Calculated properties

HSE run on benitoite-type BaTiSi3O9 finished: calculated band gap = 5.04 eV
r2SCAN+rVV10 run on La4NBrCl4 (C2/m, #12) finished: minimum La–N interatomic distance = 2.50 Å, minimum La–Cl interatomic distance = 2.88 Å, minimum La–Br interatomic distance = 3.13 Å
r2SCAN+rVV10 run on C16H10AgClN4O6 (P-1, #2) finished: minimum Ag–N interatomic distance = 2.22 Å
r²SCAN run on CaPt3Al5 (Pnma, #62) finished: ħω_p = 4.06 eV, RMS Fermi velocity = 5.79 ×10⁵ m/s, product of resistivity and mean free path = 18.2 ×10⁻¹⁶ Ω m², lowest free-carrier plasma energy = 2.98 eV, maximum plasma frequency = 5.44 eV, resistivity–mean free path product along the best axis = 10.6 ×10⁻¹⁶ Ω m²